Calculated properties

According to r²SCAN+rVV10, wurtzite AlN with Mg on 8.33% of the cation sites and O on 8.33% of the anion sites (stress-free, one quasi-random Al44Mg4N44O4 cell, single domain) (remark: not checked against measurements) has a stress-form piezoelectric constant (e33) of 1.60 C/m², a stress-form piezoelectric constant (e31) of -0.63 C/m², a stress-form piezoelectric constant (e15) of -0.33 C/m² and a piezoelectric modulus e31,f of a laterally clamped film of -1.13 C/m².
According to DFT-LDA, GaN (wurtzite), Sc content 25% of all cation sites, adjacent basal planes filled in turn by Sc (Ga₃₆Sc₁₂N₄₈ supercell, zero stress, monodomain) (remark: not checked against measurements) has a stress-form piezoelectric constant (e33) of 0.85 C/m², a stress-form piezoelectric constant (e31) of -0.37 C/m², a stress-form piezoelectric constant (e15) of -0.42 C/m² and a piezoelectric modulus e31,f of a laterally clamped film of -0.66 C/m².
According to r2SCAN meta-GGA, wurtzite GaN alloyed with Zn and Ti at 25% and 25% of the cation sites, respectively (zero pressure, one Ga₂₄Zn₁₂Ti₁₂N₄₈ SQS, single-domain state) (remark: not checked against measurements) has a stress-form piezoelectric constant (e33) of 0.96 C/m², a stress-form piezoelectric constant (e31) of -0.35 C/m², a stress-form piezoelectric constant (e15) of -0.18 C/m² and a piezoelectric modulus e31,f of a laterally clamped film of -0.73 C/m².
According to DFT (PBEsol), HfO₂ (polar orthorhombic Pca2₁) doped with Sc on 6.25% of the cation sublattice and charge-balanced by vacancies on 1.56% of O sites (film orientation (001), biaxial strain +1%, alloy model: one Hf₃₀Sc₂O₆₃ SQS, domain state: single, tensor axes: 1 = long axis, 3 = P direction from the fluorite reference) (remark: not checked against measurements) has a stress-form piezoelectric constant (e33) of -1.50 C/m², a stress-form piezoelectric constant (e31) of -1.86 C/m², a stress-form piezoelectric constant (e32) of -1.40 C/m², a stress-form piezoelectric constant (e15) of -0.34 C/m² and a stress-form piezoelectric constant (e24) of 0.57 C/m².